First-principles data

At the HSE06 on r2SCAN+rVV10 geometries level, Hf0.5Zr0.5O2 in the antipolar Pbca structure with a cation-site Te doping level of 3.12% (cell and ions relaxed to zero stress, single Zr16Hf15TeO64 SQS cell) (remark: not checked against measurements) shows a calculated band gap (counting any defect levels) of 4.35 eV.

According to HSE06 on r2SCAN+rVV10 geometries, a coherent, periodic (110) multilayer of perovskite-phase SrTiO3 and SrZrO3 (layer thicknesses of 1 and 1 cation planes, stress-free P21 structure) (remark: not checked against measurements) has a calculated band gap of 4.40 eV.

According to hybrid DFT (HSE06), wurtzite-type Al0.75Sc0.25N with lanthanum substituted on 16.7% of the cation sites (cell and ions relaxed to zero stress, single Al28Sc12La8N48 SQS cell) (remark: this method missed its lab check) has a calculated band gap (counting any defect levels) of 3.31 eV.

According to HSE06 on r2SCAN+rVV10 geometries, (Y,Sc):ZrO2, tetragonal P42/nmc, 6.25% Y plus 6.25% Sc cation-site substitution with compensating vacancies on 3.12% of O sites (cell and ions relaxed to zero stress, single Zr28Y2Sc2O62 SQS cell) (remark: not checked against measurements) has a calculated band gap (counting any defect levels) of 5.59 eV.

According to HSE06 on r2SCAN+rVV10 geometries, perovskite BaZrO3 with 6 Ca for Ba in 8 formula units (one quasi-random cell, stress-free, space group P42mc) (remark: not checked against measurements) has a calculated band gap of 5.31 eV.

At the DFT (r2SCAN) level, Ca-doped zinc-blende ZnO (8.33% of cations replaced) (cell and ions relaxed to zero stress, single Zn44Ca4O48 SQS cell) (remark: the same calculation in HSE06 missed its lab check) shows a calculated band gap (counting any defect levels) of 1.38 eV.

At the HSE06 on r2SCAN+rVV10 geometries level, a bilayer of MoSSe (S-Mo-Se from the bottom) on WSe2 in AbA BcB stacking (sites lettered from the bottom, anions in capitals, strained to a common lattice) (remark: not checked against measurements) shows a calculated band gap of 0.99 eV.

According to DFT-PBEsol, vacancy-compensated Be-doped Hf0.5Zr0.5O2 (monoclinic, P21/c) with 9.38% Be on cation sites and 4.69% vacancies on O sites (cell and ions relaxed to zero stress, single Zr15Hf14Be3O61 SQS cell) (remark: not checked against measurements) has a calculated band gap (counting any defect levels) of 3.58 eV.

According to HSE06 on r2SCAN+rVV10 geometries, antipolar orthorhombic (Pbca) Hf0.5Zr0.5O2 with Gd on 6.25% of the cation sites and compensating vacancies on 1.56% of the O sites (clamped to the polar phase's (001) plane at -3% biaxial strain, in its own lowest orientation, one quasi-random Hf15Zr15Gd2O63 cell) (remark: not checked against measurements; 4f levels left out) has a calculated band gap (counting any defect levels) of 5.03 eV.

At the HSE06 on r2SCAN+rVV10 geometries level, polar orthorhombic (Pca21) ZrO2 with La on 6.25% of the cation sites, compensating vacancies on 1.56% of the O sites and uncompensated vacancies on 1.56% of the O sites (stress-free, one quasi-random Zr30La2O62 cell, uniform polarization reversal with oxygen crossing the cation planes, through Pbcm) (remark: an electronic state is unsure; a structure wasn't relaxed in its final electronic state) shows a calculated band gap (at the transition state) of 1.72 eV.

At the DD-PBE0 on r2SCAN+rVV10 geometries level, the perovskite polymorph of KNbO3 ((001) film at +1% biaxial strain, space group Amm2) (remark: not checked against measurements) shows a calculated band gap of 3.60 eV.

At the HSE06 on r2SCAN+rVV10 geometries level, Pca2₁ ZrO2:N (3.12% anion-site substitution, 1.56% of O sites vacant for charge compensation) (zero stress, Zr32O61N2 supercell, lowest-energy unconstrained polarization switching path found for 32 formula units) shows a calculated band gap (at the transition state) of 4.85 eV.